Q: What does ωB97M-V//r2SCAN+rVV10 give for Si2H6 on the 2×1 reconstructed Si(100) surface terminated by one Cl per dimer atom (coverage 0.85 per nm², reacted: split into SiH3Cl (with Cl from the surface, unbound) and SiH3 (on Si), 1 Si-Si bond opened) (remark: not checked against measurements; other products may be lower)?
A: The reactive adsorption energy E_ads vs. gas-phase adsorbate (more negative = stronger binding) is -0.62 eV.

Task: estimate the HSE06-D3//r2SCAN+rVV10 result for SF4(ads) on a-Al2O3, OH site density 7.2 /nm² (coverage 0.90 per nm², reacted: split into SOF2 (with O from the surface, unbound), HF (with H from the surface, unbound) and F (on Al), 2 S-F bonds opened) (remark: not checked against measurements; one small patch, and a learned potential made the glass; the surface is metastable, as it has a lower form; other products may be lower).
Answer: reactive adsorption energy E_ads vs. gas-phase adsorbate (more negative = stronger binding) -2.89 eV

Q: What does r2SCAN+rVV10 give for SiH4/a-SiO2 (dried surface, strained exposed Si, 1.4 free OH nm⁻²) (coverage 0.69 per nm², reacted: split into SiH3 (on O) and H (on Si), 1 Si-H bond opened) (remark: this method missed its lab check; one small patch, and a learned potential made the glass; the surface is metastable, as it has a lower form; other products may be lower)?
A: The reactive adsorption energy E_ads vs. gas-phase adsorbate (more negative = stronger binding) is -1.49 eV.

Task: estimate the RPBE-D3//r2SCAN+rVV10 result for F2 adsorbate on dimerized Si0.5Ge0.5(100), 2×1 reconstruction, every dimer atom carrying exactly one H (coverage 0.82 per nm², reacted: split into 2 × F (on Si), 1 F-F bond opened) (remark: not checked against measurements; one random arrangement of the alloy).
Answer: reactive adsorption energy E_ads vs. gas-phase adsorbate (more negative = stronger binding) -7.47 eV

Task: estimate the rev-vdW-DF2 result for SiMe3F adsorbed on bare C54-TiSi2(001) (coverage 0.64 per nm², reacted: split into SiC3H9 (on Si and Ti) and F (on Ti), 1 Si-F bond opened) (remark: not checked against measurements; the thin slab distorts; the surface is metastable, as it has a lower form; other products may be lower).
Answer: reactive adsorption energy E_ads vs. gas-phase adsorbate (more negative = stronger binding) -1.32 eV

Task: estimate the r2SCAN+rVV10 result for SiCl4 on fluorinated wurtzite ZnO(0001) (5.6 bridging F/nm²) (coverage 0.92 per nm², reacted: split into SiCl3 (on F) and Cl (on Zn), 1 Si-Cl bond opened) (remark: not checked against measurements; the slab has an unscreened polarization field; other products may be lower).
Answer: reactive adsorption energy E_ads vs. gas-phase adsorbate (more negative = stronger binding) -2.33 eV

Q: What does RPBE-D3//r2SCAN+rVV10 give for HF on fluorinated m-HfO2(001) (7.6 bridging F/nm²) (coverage 0.95 per nm², reacted: split into F (on Hf) and H (on O), 1 F-H bond opened) (remark: not checked against measurements; one of several forms of this termination; the surface is metastable, as it has a lower form)?
A: The reactive adsorption energy E_ads vs. gas-phase adsorbate (more negative = stronger binding) is -1.24 eV.

Task: estimate the RPBE-D3//r2SCAN+rVV10 result for SiCl4 adsorbed on bare GaN(10-10) (coverage 1.01 per nm², reacted: split into SiCl3 (on Ga and N) and Cl (on Ga), 1 Si-Cl bond opened) (remark: not checked against measurements; other products may be lower).
Answer: reactive adsorption energy E_ads vs. gas-phase adsorbate (more negative = stronger binding) -2.65 eV

Q: What does HSE06-D3//r2SCAN+rVV10 give for ZnCl2 adsorbate on a bare β-Ga2O3(010) slab (coverage 0.73 per nm², reacted: split into ZnCl (on Ga and O) and Cl (on Ga), 1 Zn-Cl bond opened) (remark: not checked against measurements; the surface is metastable, as it has a lower form; other products may be lower)?
A: The reactive adsorption energy E_ads vs. gas-phase adsorbate (more negative = stronger binding) is -3.37 eV.

Q: What does vdW-DF2 give for InCl3 adsorbed on bare Ir(111) (coverage 0.98 per nm², reacted: split into InCl2 (on Ir) and Cl (on Ir), 1 In-Cl bond opened) (remark: the same calculation in r2SCAN+rVV10 missed its lab check; counts from the monomer, though the vapour can be largely dimers; other products may be lower)?
A: The reactive adsorption energy E_ads vs. gas-phase adsorbate (more negative = stronger binding) is -1.83 eV.

Q: What does rev-vdW-DF2//r2SCAN+rVV10 give for ZnEt2 adsorbed on bare rutile SnO2(110) (coverage 0.78 per nm², reacted: split into ZnC2H5 (on O) and C2H5 (on O), 1 Zn-C bond opened) (remark: not checked against measurements; electrons probably enter the slab's conduction band, so it's sensitive to the cell and method; depends on the slab's thickness; other products may be lower)?
A: The reactive adsorption energy E_ads vs. gas-phase adsorbate (more negative = stronger binding) is -3.22 eV.

Q: What does vdW-DF2 give for adsorbed B2H6 on bare Ni(111) (coverage 1.20 per nm², reacted: split into B2H5 (on Ni) and H (on Ni), 2 B-H bonds opened) (remark: the same calculation in r2SCAN+rVV10 missed its lab check; other products may be lower)?
A: The reactive adsorption energy E_ads vs. gas-phase adsorbate (more negative = stronger binding) is -0.74 eV.